Simulation summary

Compound & Space group & System & Method & Result \\
\hline
zinc-blende aluminium arsenide & - & -0.75% equibiaxial strain in (110) & CHGNet 0.3.0 (machine-learned potential) & lowest optical-branch frequency at the BZ center (negative for an imaginary mode) 157.1 cm^-1 \\
Ga3P2Sb & Imm2 & - & GGA-PBEsol & lowest optical-branch frequency at the BZ center (negative for an imaginary mode) 63.95 cm^-1; mean phonon thermal conductivity κ$_{ph}$ at a temperature of 300 K 25.37 W/(m K); isotropic average of the lattice thermal conductivity tensor at 300 K in the absence of isotopic disorder 26.55 W/(m K) \\
orthorhombic Al$_2$NP & Pmc2$_1$ & - & PET-OMat-S (machine-learned potential) & lowest optical-branch frequency at the BZ center (negative for an imaginary mode) 129.3 cm^-1 \\
tetragonal GaAl$_2$N$_3$ & I-4m2 & - & GGA-PBEsol & lowest optical-branch frequency at the BZ center (negative for an imaginary mode) 210.6 cm^-1; mean phonon thermal conductivity κ$_{ph}$ at a temperature of 300 K 117.0 W/(m K); in-plane (⊥ c) lattice thermal conductivity at 300 K 138.3 W/(m K); isotropic average of the lattice thermal conductivity tensor at 300 K in the absence of isotopic disorder 122.4 W/(m K) \\